DFT results

Ba2Sr3Nb4O15 (P3m1) by PBEsol -> ΔH$_{f}$ -3.06 eV per atom